1. monoclinic HfSe3 (No. 11), lead substituting for selenium (site 2 of 3), 1 of 24 replaced: r2SCAN-L calculated HOMO-LUMO gap 0.000 eV
2. hexagonal O8U3 (No. 189), hafnium substituting for uranium, 16.7% Hf substitution: hybrid DFT (HSE06) calculated HOMO-LUMO gap 2.793 eV, M_tot per cell 2 Bohr magnetons, maximum atom-resolved spin moment 0.836 Bohr magnetons
3. BaCaGeS4 (P21/m), N substituting for S (site 1 of 3), 1 in 16: DFT (PBEsol) calculated HOMO-LUMO gap 0.157 eV
4. MgMnF4 (P21/c), O substituting for F (next to 1 Mg and 2 Mn), 1 in 24: r2SCAN+rVV10 calculated HOMO-LUMO gap 1.246 eV